DFT results

formula  method  result
F-doped Rh Σ5(210) GB (interstitial site 1)  PET-MAD (a learned potential)  grain boundary segregation energy per defect -1.37 eV; excess volume V$_{ex}$ 0.775 angstrom
Ga_Ge on the film side of the a-Ti$_{0.33}$(Si,Ge)0.67/Si$_{0.5}$Ge$_{0.5}$ contact (sample 3, site 4, neighbors: 3 Ti + 2 Ge + 2 Si)  PET-MAD (a learned potential, unrelaxed)  energy change on segregation from the bulk -0.173 eV
(11$\bar{2}$3) boundary between two Ru grains  LDA (SIESTA, on a learned potential's structure, single-ζ)  grain boundary specific resistivity 0.5955 fΩ m²
a Σ19(331) grain boundary in Co, second form, with S in hole 1 and B in hole 3  PET-OMATPES (a learned potential)  grain boundary segregation energy per defect -1.90 eV; boundary energy γ -0.624 J/m^2; excess volume V$_{ex}$ 0.681 angstrom